With DFT (r2SCAN), we obtain for the (112) surface of ZrInAl2 (I4/mmm) a work function Φ of 3.86 eV.

Calculations on a KCu2Si2(103) slab (I4/mmm) with DFT (r2SCAN) yield a work function Φ of 2.78 eV.